Task: estimate the r2SCAN ΔSCF result for a Zn atom (neighbours O at 1.88, 1.91, 2.08 and 2.39 Å; nearest metal Zn at 3.08 Å; 2.67 Å from the defect) at interstitial H (charge +1; as a hydroxyl; nearest metals Zn at 2.6 Å, Ga at 2.6 Å, Zn at 2.7 Å, In at 2.8 Å and In at 3.2 Å) in a-InGaZnO4 cooled at a rate of 3 × 10¹² K/s (remark: not checked against measurements; a learned potential made the glass; includes a lasting rearrangement of the glass; without the cell's charged background, about 0.2 eV higher per unit of positive charge).
Answer: core-level Zn 2p binding-energy shift (relative to its element's mean in the defect-free film) 0.70 eV